Simulation summary

monoclinic NaNi3O6 (space group C2/m); PBEsol, harmonic; lowest optical phonon at Γ (negative if imaginary) by PBEsol 108 cm⁻¹; highest phonon at Γ without the LO shift by PBEsol 633 cm⁻¹; lowest phonon among the waves that double the cell (negative if imaginary) by PBEsol 31 cm⁻¹; most imaginary phonon (negative, or 0 if there is none) by PBEsol 0 cm⁻¹; top of the phonon spectrum by PBEsol 645 cm⁻¹; mean phonon frequency by PBEsol 391 cm⁻¹
clinopyroxene-type lithium metavanadate; PBEsol, harmonic; lowest optical phonon at Γ (negative if imaginary) by PBEsol -41 cm⁻¹; highest phonon at Γ without the LO shift by PBEsol 989 cm⁻¹; lowest phonon among the waves that double the cell (negative if imaginary) by PBEsol -45 cm⁻¹; most imaginary phonon (negative, or 0 if there is none) by PBEsol -45 cm⁻¹; top of the phonon spectrum by PBEsol 1028 cm⁻¹
tetragonal dimolybdenum nitride; PBEsol, harmonic; lowest optical phonon at Γ (negative if imaginary) by PBEsol -56 cm⁻¹; highest phonon at Γ without the LO shift by PBEsol 642 cm⁻¹; lowest phonon among the waves that double the cell (negative if imaginary) by PBEsol -41 cm⁻¹; most imaginary phonon (negative, or 0 if there is none) by PBEsol -89 cm⁻¹; top of the phonon spectrum by PBEsol 652 cm⁻¹
tetragonal Ni7SbAs2 (space group I4/mmm), element: Sb; PBEsol, harmonic; lowest optical phonon at Γ (negative if imaginary) by PBEsol 95 cm⁻¹; highest phonon at Γ without the LO shift by PBEsol 293 cm⁻¹; lowest phonon among the waves that double the cell (negative if imaginary) by PBEsol 49 cm⁻¹; most imaginary phonon (negative, or 0 if there is none) by PBEsol 0 cm⁻¹; top of the phonon spectrum by PBEsol 310 cm⁻¹; mean phonon frequency by PBEsol 179 cm⁻¹
cubic CaPb3 (space group Pm-3m); PBEsol, harmonic; lowest optical phonon at Γ (negative if imaginary) by PBEsol 37 cm⁻¹; highest phonon at Γ without the LO shift by PBEsol 154 cm⁻¹; lowest phonon among the waves that double the cell (negative if imaginary) by PBEsol 37 cm⁻¹; most imaginary phonon (negative, or 0 if there is none) by PBEsol 0 cm⁻¹; top of the phonon spectrum by PBEsol 156 cm⁻¹; mean phonon frequency by PBEsol 79 cm⁻¹
orthorhombic LaTh3N4 (space group Cmmm), element: Th; PBEsol, harmonic; lowest optical phonon at Γ (negative if imaginary) by PBEsol 87 cm⁻¹; highest phonon at Γ without the LO shift by PBEsol 410 cm⁻¹; lowest phonon among the waves that double the cell (negative if imaginary) by PBEsol 67 cm⁻¹; most imaginary phonon (negative, or 0 if there is none) by PBEsol 0 cm⁻¹; top of the phonon spectrum by PBEsol 425 cm⁻¹; mean phonon frequency by PBEsol 219 cm⁻¹
orthorhombic Y3Ni4Zn2 (space group Amm2), element: Zn; PBEsol, harmonic; lowest optical phonon at Γ (negative if imaginary) by PBEsol 83 cm⁻¹; highest phonon at Γ without the LO shift by PBEsol 236 cm⁻¹; lowest phonon among the waves that double the cell (negative if imaginary) by PBEsol 49 cm⁻¹; most imaginary phonon (negative, or 0 if there is none) by PBEsol 0 cm⁻¹; top of the phonon spectrum by PBEsol 240 cm⁻¹; mean phonon frequency by PBEsol 138 cm⁻¹
tetragonal BaAu2Sn2 (space group P4/nmm), element: Ba; PBEsol, harmonic; lowest optical phonon at Γ (negative if imaginary) by PBEsol -16 cm⁻¹; highest phonon at Γ without the LO shift by PBEsol 157 cm⁻¹; lowest phonon among the waves that double the cell (negative if imaginary) by PBEsol -20 cm⁻¹; most imaginary phonon (negative, or 0 if there is none) by PBEsol -20 cm⁻¹; top of the phonon spectrum by PBEsol 161 cm⁻¹
anti-Th3P4-type La4Bi3; PBEsol, harmonic; lowest optical phonon at Γ (negative if imaginary) by PBEsol 50 cm⁻¹; highest phonon at Γ without the LO shift by PBEsol 124 cm⁻¹; lowest phonon among the waves that double the cell (negative if imaginary) by PBEsol 34 cm⁻¹; most imaginary phonon (negative, or 0 if there is none) by PBEsol 0 cm⁻¹; top of the phonon spectrum by PBEsol 124 cm⁻¹; mean phonon frequency by PBEsol 83 cm⁻¹
orthorhombic IrGe (space group Pnma), element: Ge; PBEsol, harmonic; lowest optical phonon at Γ (negative if imaginary) by PBEsol 69 cm⁻¹; highest phonon at Γ without the LO shift by PBEsol 261 cm⁻¹; lowest phonon among the waves that double the cell (negative if imaginary) by PBEsol 23 cm⁻¹; most imaginary phonon (negative, or 0 if there is none) by PBEsol 0 cm⁻¹; top of the phonon spectrum by PBEsol 261 cm⁻¹; mean phonon frequency by PBEsol 157 cm⁻¹